| formula | space group | system | theory | remark | result |
|---|---|---|---|---|---|
| Ti | P63/mmc | free-standing 0.42 nm diameter [10-10] nanowire, 4 atoms per repeat | PBEsol on rescaled r²SCAN geometries | this method missed its lab check on elements' work functions | work function 3.29 eV |
| Ni | Fm-3m | free-standing 0.59 nm diameter [100] nanowire, 9 atoms per repeat | r²SCAN on rescaled PBEsol geometries | this method missed its lab check on elements' work functions | work function 4.16 eV |
| initially pristine ZrN (100), with 7.2 N per nm² replaced by O | - | 0.84 nm² slab cell | rev-vdW-DF2//r²SCAN+rVV10 | - | work function 3.05 eV; change in work function from the unmodified surface 0.33 eV |
| adlayer of EtCp on Al-terminated NiAl(100) | - | slab cell with a surface area of 1.49 nm² | rev-vdW-DF2 | - | work function (0.7 per nm²) 3.85 eV; mean Bader charge per adsorbate (0.7 per nm²) -2.07 e; work function (1.3 per nm²) 3.53 eV; mean Bader charge per adsorbate (1.3 per nm²) -2.08 e; work function (2.0 per nm²) 3.37 eV; mean Bader charge per adsorbate (2.0 per nm²) -2.09 e |
| Ta$_2$Si | I4/mcm, tetragonal | freestanding 0.29 nm (110) film, 3 atomic layers, Ta termination top and bottom, bulk-truncated d$_{12}$(Ta–Si) = 0.75 Å | PBEsol on rescaled r²SCAN geometries | this method missed its lab check on elements' work functions; the relaxation wasn't fully converged | work function 4.11 eV |
| TaSi2 | P6222 | free-standing 0.65 nm diameter [0001] nanowire, 15 atoms per repeat, as Ta5Si10 | PBEsol on rescaled r²SCAN geometries | this method missed its lab check on elements' work functions; partly reconstructed from the ideal cut | work function 4.46 eV |
| Co | P6$_3$/mmc, hexagonal | freestanding 1.1 nm (11$\bar{2}$0) film, 9-atomic-layer-thick film | RPBE on rescaled PBEsol geometries | this method missed its lab check on elements' work functions | work function 4.27 eV |
| initially unpassivated tungsten (100) surface with fluorine adsorbed to an areal density of 10.0 atoms/nm² | - | 0.80 nm² slab cell | rev-vdW-DF2//r²SCAN+rVV10 | r2SCAN+rVV10 missed its lab check on level shifts; r2SCAN+rVV10's magnetism here may be an artefact | work function 6.93 eV; change in work function from the unmodified surface 2.36 eV |
| TiN | Fm$\bar{3}$m, cubic | freestanding 5.08 nm (100) film, 24-atomic-layer-thick film | RPBE on rescaled r²SCAN geometries | this method missed its lab check on elements' work functions | work function 2.77 eV |
| adsorbed acetylacetonate on Al-terminated Ni$_2$Al$_3$(10$\bar{1}$1) | - | 1.93 nm² cell, acac: acetylacetonate | rev-vdW-DF2 | at best metastable in rev-vdW-DF2; a forced packing, past saturation | work function (4.1 per nm²) 2.54 eV; mean Bader charge per adsorbate (4.1 per nm²) -1.75 e |
| initially unpassivated gold (100) surface with hydrogen adsorbed to an areal density of 11.9 atoms/nm² | - | 1.34 nm² slab cell | rev-vdW-DF2//r²SCAN+rVV10 | r2SCAN+rVV10 missed its lab check on level shifts | work function 5.35 eV; change in work function from the unmodified surface 0.04 eV |
| initially unpassivated molybdenum (211) surface with sulfur adsorbed to an areal density of 2.1 atoms/nm² | - | 0.97 nm² slab cell | RPBE//r²SCAN+rVV10 | r2SCAN+rVV10 missed its lab check on level shifts; r2SCAN+rVV10's magnetism here may be an artefact | work function 4.09 eV; change in work function from the unmodified surface 0.16 eV |
| IrSi | Pnma, orthorhombic | freestanding 3.14 nm (001) film, 40 atomic layers, Si termination top and bottom, bulk-truncated d$_{12}$(Si–Ir) = 0.89 Å | r2SCAN | this method missed its lab check on elements' work functions | work function 4.88 eV |
| Al/Cu-terminated η2-CuAl(001) slab (axes b < c < a) with adsorbed atomic H | - | slab cell with a surface area of 1.23 nm² | rev-vdW-DF2 | the surface itself rearranges | work function (20.3 per nm²) 5.25 eV; mean Bader charge per adsorbate (20.3 per nm²) -0.61 e |
| S-adsorbed NiSi(010) (14.2 atoms/nm² on the bare surface, Pnma setting with b shortest) | - | 1.13 nm² slab cell | r²SCAN+rVV10 | a rebuilt layer, which a real surface needn't reach; the starting surface has a lower form | work function 4.52 eV; change in work function from the unmodified surface -0.27 eV |
| surface-bound SiH on the (100) facet of iridium | - | slab cell with a surface area of 1.19 nm² | rev-vdW-DF2 | a forced packing, past saturation | work function (14.3 per nm²) 3.88 eV |
| Al$_3$Sc | Pm$\bar{3}$m, cubic | freestanding 1.3 nm (110) film, 9 atomic planes, Al termination on each side, ordered N adsorption on the top surface at 4.2 atoms nm⁻² | RPBE on rescaled r²SCAN geometries | this method missed its lab check on elements' work functions | work function (mean of the top and bottom faces) 4.07 eV |
| ScAl | Pm$\bar{3}$m, cubic | isolated [100] nanowire with a diameter of 0.6 nm, made, 5 atoms per unit cell, composition Al$_3$Sc$_2$ | r2SCAN | this method missed its lab check on elements' work functions; magnetic here, unlike the bulk, perhaps spuriously | work function 3.68 eV |
| ZrSi$_2$ | Cmcm, orthorhombic | freestanding 0.55 nm (001) film, 3-atomic-layer-thick film | RPBE on rescaled r²SCAN geometries | this method missed its lab check on elements' work functions | work function 4.14 eV |